## BaSrBi₆ (space group Cm), Hᵢ
r2SCAN+rVV10 results
change in total cell magnetisation on addition of one hydrogen atom: 0.00 Bohr magnetons

## In2ThI6 (space group P21/c)
DFT-HSE06 results
calculated minimum direct band gap: 3.03 eV
calculated SOC-corrected band gap: 2.83 eV

## SiTe₂ (space group I4₁/a)
DFT-HSE06 results
calculated minimum direct band gap: 1.89 eV

## Pb₂ZrTcO₆ (space group P2₁/c)
DFT-r2SCAN results
average volume per atom: 13.4 Å^3/atom

## Tl2Pb2S3 (space group R-3m)
r2SCAN+rVV10 results
enthalpy of formation: -0.56 eV per atom

## Dy15SbO24 (space group R3)
derived from HSE06, and from the study of self-trapping (r2SCAN, with the carrier's self-interaction removed), with any spin-orbit correction results
remark: 4f levels left out
calculated band gap (including any spin-orbit correction) minus the self-trapped hole level depth: 1.68 eV

## InVI₃ (space group P6₃/mmc)
DFT-HSE06 results
calculated energy band gap: 2.65 eV

## Zr4CuAl7 (space group P-3m1)
DFT-r2SCAN results
average volume per atom: 17.3 Å^3/atom

## CsLaIr₄Si₄ (space group P4/mmm)
DFT-r2SCAN results
compression modulus: 75 GPa

## 1:2 ordered perovskite Ba₃NiNb₂O₉
DFT-r2SCAN results
D_calc: 6.54 g/cc
formation energy with respect to competing phases: -42 meV/atom
E_coh: 6.24 eV per atom
experiment: density 6.554 g/cm³ (1:2 ordered hexagonal perovskite, theoretical density from lattice parameters)

## Sc₆TiNb₅O₂₄ (space group P-1)
DFT-r2SCAN results
D_calc: 4.63 g/cc
formation energy with respect to competing phases: 37 meV/atom
E_coh: 6.90 eV per atom

## SrPt₂As₂ (space group I4/mmm)
DFT-r2SCAN results
enthalpy of formation: -0.74 eV per atom

## V₃Ni₁₀Cu₅Pb₂ (space group Amm2)
DFT-r2SCAN results
average volume per atom: 13.1 Å^3/atom

## Ta₂W₂Co₂PbSn (space group Cmcm)
DFT-r2SCAN results
D_calc: 12.95 g/cc
E_coh: 5.94 eV per atom
density of states at the Fermi energy: 0.372 per eV per atom

## La4Al6O15 (space group C2/c)
DFT-HSE06 results
calculated energy band gap: 6.11 eV

## sillenite-type Bi₁₂TiO₂₀
DFT-r2SCAN results
compression modulus: 61 GPa